Simulation summary

- atomic F adsorbate on Si-terminated NbSi2(10-12) with a preadsorbed F density of 16.3 per nm², periodic surface cell of 1.53 square nanometres: rev-vdW-DF2 (remark: the surface itself rearranges; the layer rearranges into a higher form than its reference, and a lower one may exist; the layer has a lower arrangement that the search missed; may include a further rebuilding of the surface) net Bader charge on the adsorbate -0.82 e, work function change on adsorption 0.00 eV, highest harmonic wavenumber of the adsorbate 677 cm-1
- SiHBr adsorbed on the ScSi (010) face terminated by scandium and silicon (c axis shortest, b axis longest): rev-vdW-DF2 (remark: some starts fell apart, so it may be short-lived) net Bader charge on the adsorbate -1.21 e, work function change on adsorption (one adsorbate per 1.16 nm²) 1.48 eV, highest harmonic wavenumber of the adsorbate 1496 cm-1
- HCOOH on CH2CHCH2/Mo(321) at a precoverage of 2.7 CH2CHCH2/nm², periodic surface cell of 1.11 square nanometres: rev-vdW-DF2 net Bader charge on the adsorbate -1.05 e, work function change on adsorption 0.05 eV, highest harmonic wavenumber of the adsorbate 3175 cm-1
- adsorbed SiCl4 on a CoSi(100) surface terminated by cobalt and silicon and already carrying 2.6 acetylacetonate ligands per square nanometer, 1.56 nm² cell, acac: acetylacetonate: rev-vdW-DF2 net Bader charge on the adsorbate 0.00 e, work function change on adsorption 0.12 eV, highest harmonic wavenumber of the adsorbate 601 cm-1
- InMe3 adsorbed on Co(0001), with a full layer of H in fcc hollows, coverage 1.19 per nm², intact: r²SCAN+rVV10 net Bader charge on the adsorbate -0.01 e, work function change on adsorption 0.06 eV, magnitude of the adsorbate's Hirshfeld spin moment 0.00 μB
- Ni(Me-amd) adsorbed on Si-terminated NiSi2(111) precovered with 5.2 CH3 per nm², 1.15 nm² cell, Me-amd: N,N'-dimethylacetamidinate: rev-vdW-DF2 net Bader charge on the adsorbate -0.78 e, work function change on adsorption -0.86 eV, highest harmonic wavenumber of the adsorbate 3080 cm-1
- H2 adsorbed on H-terminated Si(110), with one H on each top Si atom, molecular adsorption, coverage 0.80 nm⁻²: r²SCAN+rVV10 net Bader charge on the adsorbate 0.00 e, vacuum level shift on adsorption -0.01 eV
- SiHCl3 on Si-terminated C54 TiSi2(111) with a preadsorbed fluorine density of 13.2 × 10¹⁴ atoms/cm², periodic surface cell of 1.36 square nanometres: rev-vdW-DF2 (remark: the surface itself rearranges; the layer rearranges into a lower form than its reference; the search may have missed a lower arrangement of the layer; may include a further rebuilding of the surface; the layer is metastable) net Bader charge on the adsorbate 0.03 e, work function change on adsorption 0.05 eV, highest harmonic wavenumber of the adsorbate 2188 cm-1
- atomic fluorine adsorbed on rhodium (111) with zinc preadsorbed at 11.9 atoms/nm², periodic surface cell of 1.01 square nanometres: rev-vdW-DF2 (remark: the surface itself rearranges; the layer rearranges into a higher form than its reference, and a lower one may exist) net Bader charge on the adsorbate -0.73 e, work function change on adsorption 0.15 eV, highest harmonic wavenumber of the adsorbate 340 cm-1
- TaCl5 on clean β-Si3N4(0001), molecular adsorption, coverage 0.67 nm⁻²: r²SCAN+rVV10 (remark: partly dissociated, with a bond stretched by over 18%; the surface is metastable, as it has a lower form) net Bader charge on the adsorbate -0.43 e, vacuum level shift on adsorption -0.47 eV
- adsorbed CH2CHCHC on θ-CuAl2(101) with mixed Al/Cu termination: rev-vdW-DF2 (remark: the surface itself rearranges) net Bader charge on the adsorbate -2.61 e, work function change on adsorption (one adsorbate per 1.41 nm²) -0.22 eV, highest harmonic wavenumber of the adsorbate 3012 cm-1
- AlCl2 adsorbed on Ir(111) precovered with 4.8 AlCl per nm², 1.03 nm² cell: rev-vdW-DF2 net Bader charge on the adsorbate 0.61 e, work function change on adsorption 0.36 eV, highest harmonic wavenumber of the adsorbate 459 cm-1
- SiH2(NHtBu)2 adsorbed on W(110), with half a layer of O in threefold hollows (2×1), molecular adsorption, coverage 0.59 nm⁻²: r²SCAN+rVV10 (remark: at best metastable, as a reacted form is lower in r2SCAN+rVV10) net Bader charge on the adsorbate 0.17 e, work function change on adsorption -0.95 eV
- Pt(cyclo[C(CH2)CHCHCHCH])(CH3)3 surface species on (111)-oriented platinum: rev-vdW-DF2 (remark: an adsorbate's ring lies on the surface, and has nearly left its metal) net Bader charge on the adsorbate 0.31 e, work function change on adsorption (one adsorbate per 1.69 nm²) -1.10 eV, highest harmonic wavenumber of the adsorbate 3078 cm-1
- SiH2Cl adsorbed on Ru/Si-terminated CsCl-type RuSi(110) precovered with 6.2 CO per nm², periodic surface cell of 0.97 square nanometres: rev-vdW-DF2 net Bader charge on the adsorbate 0.06 e, work function change on adsorption 0.01 eV, highest harmonic wavenumber of the adsorbate 2114 cm-1
- Ir(PF3) adsorbed on Si-terminated IrSi(011) (axes b < a < c) precovered with 16.5 Si per nm², 1.57 nm² cell: rev-vdW-DF2 (remark: the surface itself rearranges; the layer rearranges into a higher form than its reference, and a lower one may exist) net Bader charge on the adsorbate -1.23 e, work function change on adsorption 0.09 eV, highest harmonic wavenumber of the adsorbate 830 cm-1